When the neutral Hf_Sc defect in Sc-Hf-Pt compound Sc₂HfPt₉ (P4/mmm, #123) (calculated in a cell of 24 atoms) is calculated with DFT (LDA), the DOS within ~0.4 eV of EF is 0.458 states/eV per atom.
We ran r2SCAN+SOC on the Zr-Ni-Cu compound Zr₄NiCu (P4/mcc, #124) and found that its DOS within ~0.4 eV of EF is 1.114 states/eV per atom.
We ran r2SCAN+D3(BJ) on an isolated sheet of tin platinum sulfide Sn₄PtS₁₀ (C2/m, #12) (1L) and found that its mean NN distance is 2.504 Å, its vertical height h between the lowest and highest atoms is 2.989 Å, its cell length a is 3.633 Å and its cell parameter along the b axis is 31.35 Å.
We ran PBEsol+DMFT on the Ni-Rh-Pd compound Ni₇RhPd₂ (C2, #5) and found that its maximum long-time d-shell magnetic moment in the paramagnetic phase is 0.483 μ_B, its maximum instantaneous local moment of a d shell is 1.243 μ_B and its m*/m_band is 2.242.